{"compound": "MnTa", "space_group": "Pm-3m", "system": "(110) surface plane, 8.6 Å thin film", "method": "HSE06", "total magnetic moment per atom [μB/atom]": 0.52}
{"compound": "V2SnPtSe8", "space_group": "C2/m", "method": "rVV10", "total magnetic moment per atom [μB/atom]": 0.19}